DFT results

| Compound | System | Functional | Remark | Result |
|---|---|---|---|---|
| gas-phase dissociation AlMe2(SiCl3)⁺ (rearranged) → AlMe2 + SiCl3⁺ | - | ωB97M-V//ωB97X-D3(BJ) | not checked against measurements | energy change on dissociation at 0 K 2.69 eV |
| gaseous CoCp(CO)2 | name: dicarbonyl(cyclopentadienyl)cobalt | PBE0-D3(BJ)//ωB97X-D3(BJ) | not checked against measurements; the double hybrid and the other functionals disagree | EA (adiabatic) 0.63 eV; VDE (anion) 1.21 eV |
| In atom dissolved interstitially in amorphous Al2O3 | +1 charge state, average over supercells | HSE06 on r2SCAN geometries | not checked against measurements; a learned potential made the glass; a lower path may be missing | migration barrier over 10 Å from the lowest-energy site 4.11 eV |
| adsorbed Ru(CH3NC(CH2)NCH3) on Ru(10-11) | - | optB88-vdW//rev-vdW-DF2 | the same calculation in rev-vdW-DF2 missed its lab check | E_form using solid Ru and CH4, NH3 and H2 gases as references 3.39 eV |